DFT results

| Crystal | Method | p-type doping limit above the VBM [eV] | E$_{C}$ − E$_{F}$ at the n-type doping limit [eV] |
|---|---|---|---|
| 2H-tungsten(IV) telluride | the study of doping limits (r²SCAN+rVV10, against HSE06's band edges) | -1.21 | -0.69 |